crystal; case; functional; remark; result
amorphous InGaZnO4; "O atom (of a hydroxyl; neighbours Zn at 1.94 Å (which has 4 O), Ga at 1.94 Å (5 O); H at 0.994 Å; 0.99 Å from the defect) at interstitial H (charge -1; as a hydroxyl; nearest metals Zn at 2.4 Å, Ga at 2.5 Å, Ga at 2.7 Å, Zn at 2.9 Å and Zn at 2.9 Å)"; r²SCAN; "such values missed their lab check; a learned potential made the glass; it may ionize in a larger cell; metals trap two of the electrons, and in HSE06 such forms are almost never as stable as charge +1"; "C_Q(¹⁷O) 5.61 MHz; electric field gradient asymmetry parameter 0.72"
amorphous indium gallium zinc oxide with an atomic ratio of In:Ga:Zn = 2:1:2; "O atom (bonded to 1 In, 2 Ga and 1 Zn; 3.36 Å from the defect) at interstitial H (charge -1; as a hydroxyl; nearest metals Zn at 2.5 Å, In at 2.7 Å, Ga at 2.7 Å, Ga at 2.9 Å and Ga at 3.0 Å)"; r²SCAN; "such values missed their lab check; a learned potential made the glass; it may ionize in a larger cell; metals trap two of the electrons, and in HSE06 such forms are almost never as stable as charge +1; includes a lasting rearrangement of the glass"; "C_Q(¹⁷O) 5.18 MHz; electric field gradient asymmetry parameter 0.33"
amorphous indium gallium zinc oxide with an atomic ratio of In:Ga:Zn = 1:1:2; "O atom (bonded to 2 In and 1 Zn; to 2 In, 1 Ga and 1 Zn without the defect; 3.92 Å from the defect) at interstitial H (charge -1; as a hydroxyl; nearest metals Ga at 2.3 Å, Zn at 2.4 Å, Zn at 2.5 Å, Zn at 2.5 Å and In at 3.1 Å)"; LAK on r²SCAN geometries; "such values missed their lab check; a learned potential made the glass; it may ionize in a larger cell; metals trap two of the electrons, and in HSE06 such forms are almost never as stable as charge +1"; C_Q(¹⁷O) 4.17 MHz
amorphous In-Ga-Zn oxide (In:Ga:Zn = 2:1:1); "O atom (bonded to 2 In, 1 Ga and 1 Zn; 3.39 Å from the defect) at interstitial H (charge -1; as H on metal; nearest metals Zn at 1.6 Å, In at 1.8 Å, In at 3.2 Å, In at 3.4 Å and Ga at 3.5 Å)"; r²SCAN; "such values missed their lab check; a learned potential made the glass; usually not the lowest form at this charge; includes a lasting rearrangement of the glass"; "C_Q(¹⁷O) -2.64 MHz; electric field gradient asymmetry parameter 0.77"